Simulation summary

With PBEsol on r2SCAN geometries, we obtain for interstitial sodium at a (110) antiphase domain boundary in SiC (silicon carbide) [F-43m] (after sliding sideways from the ideal structure, charge +1) (remark: not checked against measurements) a minimum segregation energy over the fault sites (E_seg < 0 when bound) of -0.624 eV.